First-principles data

Calculations on SnCN2H5IBr2 (Pm) with DFT (LDA) (remark: doubtful: the cell and its end members may not have kept one structure) yield a SnCN2H5I3–SnCN2H5Br3 mixing energy (Amm2 endmembers as reference) of 8.437 meV/atom.